Simulation summary

## Nb5SiB2 T2 phase
r2SCAN meta-GGA results
density ρ: 7.52 g cm⁻³
energy relative to competing phases: -25 meV/atom
cohesive energy: 6.88 eV atom⁻¹
electronic density of states at the Fermi level N(EF): 0.37 per eV per atom

## CoRh (space group P4/mmm)
r2SCAN meta-GGA results
density ρ: 10.55 g cm⁻³
cohesive energy: 5.06 eV atom⁻¹
electronic density of states at the Fermi level N(EF): 0.80 per eV per atom